Simulation summary

SG4 predicts that In2Ga2AsSb3 (space group Pmm2, #25) (under biaxial strain of -1% in the (100) plane) has an energy relative to the unstrained cell of 1.696 meV/atom and a mean in-plane stress, positive in tension of -0.912 GPa.
PET-OMat-S (machine-learned potential) gives Ag2Ga2S3Te (space group C2) (-0.75% biaxial strain in the (010) plane) an energy relative to the unstrained cell of 0.447 meV/atom and a mean in-plane stress, positive in tension of -0.416 GPa.
rev-vdW-DF2 gives AlB3N4 (space group Cm, #8) (-0.8% uniaxial deformation along [100]) an energy relative to the unstrained cell of 0.359 meV/atom and a uniaxial stress, positive in tension of -1.597 GPa.
LDA gives Bi2O2Se (space group I4/mmm, #139) (+3% biaxial (100) strain at constant perpendicular cell length) an energy relative to the unstrained cell of 19.09 meV/atom and a mean in-plane stress, positive in tension of 5.192 GPa.
r²SCAN predicts that Ti2Ru3Al (space group P4/mmm, #123) (under biaxial strain of +1.2% in the (001) plane) has an energy relative to the unstrained cell of 5.711 meV/atom and a mean in-plane stress, positive in tension of 5.343 GPa.
MS-B86bl predicts that LiLa2AuO2Te2 (space group P-4m2, #115) (+1.5% biaxial (001) strain at constant perpendicular cell length) has an energy relative to the unstrained cell of 4.388 meV/atom and a mean in-plane stress, positive in tension of 2.362 GPa.
GGA-PBEsol predicts that trirutile-type MgTa2O6 (under biaxial strain of -3% in the (001) plane) has an energy relative to the unstrained cell of 22.56 meV/atom and a mean in-plane stress, positive in tension of -10.87 GPa.
r2SCAN+D3(BJ) gives GeSiC2 (space group P-4m2, #115) (under biaxial strain of +1.2% in the (001) plane) an energy relative to the unstrained cell of 4.049 meV/atom and a mean in-plane stress, positive in tension of 4.915 GPa.